{"formula": "ZrVSi2", "sg": "Pmc21", "xc": "WC", "DOS within ~0.2 eV of EF [states/eV per atom]": 0.646}
{"formula": "In2Ga2N3As", "sg": "P3m1, No. 156", "case": "at 2 GPa", "xc": "optB88-vdW", "remark": "doubtful: the k-mesh, or the interpolation on it, may be too coarse", "DOS within ~0.2 eV of EF [states/eV per atom]": 0.196}
{"formula": "GaAs", "sg": "P63/mmc", "xc": "r2SCAN", "DOS within ~0.2 eV of EF [states/eV per atom]": 0.388, "Fermi velocity averaged over the Fermi surface [10⁵ m/s]": 8.129, "isotropic shear modulus μ (Hill approximation) [GPa]": 18.92, "aggregate Young's modulus Y (VRH) [GPa]": 52.60, "relative energy vs. the sphalerite-type polymorph [meV/atom]": 453.4, "νH": 0.390, "experiment": "GaAs (F-43m): shear modulus 48.7 GPa, Young's modulus 117 GPa, Poisson's ratio 0.24"}
{"formula": "ReMoO6", "sg": "P4mm, No. 99", "case": "+2% uniaxial strain along [100]", "xc": "LDA", "DOS within ~0.2 eV of EF [states/eV per atom]": 0.161}
{"formula": "In2GaAlSb4", "sg": "P3m1, No. 156", "case": "-3.6% biaxial strain in the (11-20) plane, other dimensions held", "xc": "PBE+D3(BJ)", "DOS within ~0.2 eV of EF [states/eV per atom]": 0.022, "energy difference ΔE with respect to the unstrained lattice [meV/atom]": 31.40, "mean biaxial stress (tension positive) [GPa]": -4.594}
{"formula": "Y2AgO4", "sg": "I4/mmm, No. 139", "xc": "r2SCAN", "remark": "doubtful", "DOS within ~0.2 eV of EF [states/eV per atom]": 0.072}
{"formula": "ordered Ga0.5In0.5Sb", "sg": "P3m1, No. 156", "xc": "PBEsol", "remark": "doubtful", "DOS within ~0.2 eV of EF [states/eV per atom]": 0.025}
{"formula": "cubic LaCoO3", "case": "at 1.5 GPa", "xc": "PBEsol", "DOS within ~0.2 eV of EF [states/eV per atom]": 0.825, "spin polarization around the Fermi energy [%]": -78.94, "largest single-site spin moment (m_max) [μ_B]": 1.213}
{"formula": "Co2NiSi6", "sg": "I4/mmm, No. 139", "xc": "PBEsol", "DOS within ~0.2 eV of EF [states/eV per atom]": 0.257}
{"formula": "CoCu", "sg": "P-6m2, No. 187", "xc": "PBE", "DOS within ~0.2 eV of EF [states/eV per atom]": 0.980, "Fermi velocity averaged over the Fermi surface [10⁵ m/s]": 3.198, "spin polarization around the Fermi energy [%]": -65.00, "largest single-site spin moment (m_max) [μ_B]": 1.603}
{"formula": "HfMoN2", "sg": "P-3m1, No. 164", "case": "+0.8% biaxial strain in the (11-20) plane", "xc": "PBEsol", "DOS within ~0.2 eV of EF [states/eV per atom]": 0.282, "Fermi velocity averaged over the Fermi surface [10⁵ m/s]": 3.733}
{"formula": "Ti2TaHfSi4", "sg": "Pmmm, No. 47", "case": "+2% biaxial strain in the (001) plane", "xc": "SCAN", "DOS within ~0.2 eV of EF [states/eV per atom]": 0.519}
{"formula": "CuPt-ordered InSb0.5As0.5", "xc": "PBEsol", "DOS within ~0.2 eV of EF [states/eV per atom]": 0.035, "ΔE relative to I-42d [meV/atom]": 15.96}
{"formula": "GaSiN2", "sg": "P63/mmc, No. 194", "xc": "rev-vdW-DF2", "DOS within ~0.2 eV of EF [states/eV per atom]": 0.413}
{"formula": "NiCuSn8", "sg": "C222, No. 21", "xc": "WC", "DOS within ~0.2 eV of EF [states/eV per atom]": 0.390}
{"formula": "MgCu3O4", "sg": "P-43m, No. 215", "case": "at 8 GPa", "xc": "PBEsol", "DOS within ~0.2 eV of EF [states/eV per atom]": 1.080, "largest single-site spin moment (m_max) [μ_B]": 0.000}
{"formula": "LiZn4PBi2", "sg": "P4/mmm, No. 123", "case": "at 3 GPa", "xc": "PBE", "remark": "doubtful", "DOS within ~0.2 eV of EF [states/eV per atom]": 0.139}
{"formula": "HfNbTiO6", "sg": "Imm2, No. 44", "xc": "r2SCAN", "DOS within ~0.2 eV of EF [states/eV per atom]": 0.533, "spin polarization around the Fermi energy [%]": 100, "largest single-site spin moment (m_max) [μ_B]": 0.430}
{"formula": "Zr5CN4", "sg": "I4/m, No. 87", "xc": "LDA", "DOS within ~0.2 eV of EF [states/eV per atom]": 0.286}
{"formula": "Cu3Ga3Sn2", "sg": "P4mm, No. 99", "xc": "RPBE", "DOS within ~0.2 eV of EF [states/eV per atom]": 0.376}
{"formula": "La2Ga2P2SbAs", "sg": "Pmm2, No. 25", "xc": "PBE", "DOS within ~0.2 eV of EF [states/eV per atom]": 0.244}
{"formula": "TiMoAlC", "sg": "P-3m1, No. 164", "case": "+3% biaxial strain in the (0001) plane", "xc": "r2SCAN+rVV10", "DOS within ~0.2 eV of EF [states/eV per atom]": 0.289, "energy difference ΔE with respect to the unstrained lattice [meV/atom]": 23.92, "mean biaxial stress (tension positive) [GPa]": 9.355}
{"formula": "KSrWNbO6", "sg": "F-43m", "xc": "PBE", "DOS within ~0.2 eV of EF [states/eV per atom]": 0.243}
{"formula": "VMoN2", "sg": "P63/mmc, No. 194", "case": "-1.6% biaxial strain in the (0001) plane", "xc": "PBEsol", "DOS within ~0.2 eV of EF [states/eV per atom]": 0.286}